| compound | space group | case | method | result |
|---|---|---|---|---|
| In$_2$CuPdNi$_2$ | P-6m2 | - | r²SCAN | density of states within about 0.2 eV of the Fermi level 0.467 states/eV per atom |
| PdNiIn4 | P4/mmm | on the lattice of PdAuIn4 | DFT-LDA | density of states within about 0.2 eV of the Fermi level 0.480 states/eV per atom |
| Ca3CuN2O | P4/mmm | +2% uniaxial strain along [001] | DFT-LDA | density of states within about 0.2 eV of the Fermi level 0.494 states/eV per atom; energy relative to the unstrained cell 4.130 meV/atom; uniaxial stress, positive in tension 4.456 GPa |
| CaYLi2In2 | P-3m1 | - | HSE12s | density of states within about 0.2 eV of the Fermi level 0.507 states/eV per atom |